When the tin–vacancy complex (SnGa–VGa) in ZB gallium arsenide (charge -1, spin 1/2, about C1 symmetry, nucleus: As with 4 Ga at 2.45 to 2.48 Å, 4.09 Å from the atom with the most spin) is calculated with HSE06 (remark: probably depends on the cell's size; sensitive to the k-mesh), the quadrupole coupling constant e²qQ/h of ⁷⁵As is 14.6 MHz, the asymmetry parameter η is 0.40, the net spin within the atom's Voronoi cell is 0.045 electrons, the site-projected net spin of s character (PAW sphere) is 0.001 electrons and the p-orbital spin population in the atom's PAW sphere is 0.027 electrons.